{"compound": "Hf2AuN", "space_group": "P63/mmc, No. 194", "method": "r²SCAN", "bulk modulus [GPa]": 190}
{"compound": "BaSr7Cu8F32", "space_group": "I422", "method": "r2SCAN+U", "shear modulus [GPa]": 26, "Young's modulus [GPa]": 69}
{"compound": "Pb2HgO2I2", "space_group": "C2/m", "method": "G0W0 from r2SCAN", "computed band gap by G0W0 [eV]": 3.00}
{"compound": "BaZnPF", "space_group": "P4/nmm, No. 129", "system": "(102)-oriented surface", "method": "r²SCAN", "surface energy [J/m²]": 0.52}